Al2NP (R3m) / r²SCAN+D3(BJ) / lattice constant a: 3.445 Å / lattice constant c: 17.32 Å / density: 2.768 g/cm³ / mean distance to the nearest neighbour: 2.020 Å / mean distance from Al to its nearest neighbour: 1.974 Å
magnesium zinc oxide (MgZnO₂) (Pmn2₁), +1.6% equibiaxial strain in (001) / DFT (r2SCAN) / lattice constant a: 3.313 Å / lattice constant b: 5.568 Å / lattice constant c: 5.383 Å / density: 4.070 g/cm³ / mean distance to the nearest neighbour: 1.954 Å / shortest distance from Mg to its first shell of neighbours: 1.953 Å
tantalum ruthenium germanide (TaRu₃Ge₂) (P4/mmm), uniaxially strained by +1.6% along [001] / DFT (PBEsol) / lattice constant a: 2.976 Å / lattice constant c: 9.604 Å / density: 12.29 g/cm³ / mean distance to the nearest neighbour: 2.604 Å / shortest distance from Ge to its first shell of neighbours: 2.563 Å / longest distance from Ge to its first shell of neighbours: 2.610 Å
Sr-Cd-In-Sn compound SrCd₂InSn (Fmm2) / DFT (PBEsol) / lattice constant a: 6.581 Å / lattice constant b: 6.597 Å / lattice constant c: 12.34 Å / density: 6.769 g/cm³ / mean distance to the nearest neighbour: 2.967 Å / mean distance from Cd to its 4 nearest neighbours: 2.879 Å
cadmium mercury telluride (CdHg₃Te₄) (R3m), P = 1 GPa / DFT (r2SCAN) / lattice constant a: 4.613 Å / lattice constant c: 45.10 Å / density: 7.340 g/cm³ / mean distance to the nearest neighbour: 2.821 Å / shortest distance from Cd to its first shell of neighbours: 2.818 Å / longest distance from Cd to its first shell of neighbours: 2.820 Å
Ti-Ag-Pd-Ga compound Ti₂AgPdGa₂ (P-6m2), P = 12 GPa / DFT (r2SCAN) / lattice constant a: 4.329 Å / lattice constant c: 5.375 Å / density: 8.557 g/cm³ / mean distance to the nearest neighbour: 2.541 Å
cadmium zinc sulfide (CdZn₂S₃) (Cc), P = 8 GPa / DFT (r2SCAN) / lattice constant a: 6.581 Å / lattice constant b: 11.47 Å / lattice constant c: 6.540 Å / density: 4.825 g/cm³ / mean distance to the nearest neighbour: 2.297 Å / shortest distance from Zn to its first shell of neighbours: 2.260 Å
chromium cadmium indium fluoride (CrCdInF₆) (P312) / hybrid DFT (HSE06) / lattice constant a: 5.648 Å / density: 4.048 g/cm³ / mean distance to the nearest neighbour: 2.054 Å
Al₃AsInN₃ (R3m), +0.75% equibiaxial strain in (0001) / DFT (r2SCAN) / lattice constant a: 3.410 Å / lattice constant c: 34.42 Å / density: 4.495 g/cm³ / mean distance to the nearest neighbour: 2.003 Å / shortest distance from Al to its first shell of neighbours: 1.849 Å / longest distance from Al to its first shell of neighbours: 2.038 Å
magnesite (CMgO₃), uniaxially strained by -1.5% along [1-100] / DFT (r2SCAN) / lattice constant a: 4.587 Å / lattice constant c: 14.96 Å / density: 3.054 g/cm³ / mean distance to the nearest neighbour: 1.446 Å / shortest distance from Mg to its first shell of neighbours: 2.078 Å / longest distance from Mg to its first shell of neighbours: 2.099 Å [experiment: unstrained CMgO3 (magnesite, R-3c): a = 4.633, c = 15.016 Å, density 3 g/cm³]
Mg-Sc-Ni compound Mg₂Sc₂Ni (Fmmm) / DFT (r2SCAN) (remark: doubtful: the k-mesh, or the interpolation on it, may be too coarse) / lattice constant a: 4.475 Å / lattice constant b: 4.479 Å / lattice constant c: 20.22 Å / density: 3.232 g/cm³ / mean distance to the nearest neighbour: 2.889 Å / mean distance from Mg to its 12 nearest neighbours: 3.210 Å
TeS2 (C2), at 3 GPa / r²SCAN+rVV10 / lattice constant a: 7.234 Å / lattice constant b: 3.941 Å / lattice constant c: 4.963 Å / density: 4.500 g/cm³ / mean distance to the nearest neighbour: 2.217 Å / shortest distance from S to its first shell of neighbours: 2.075 Å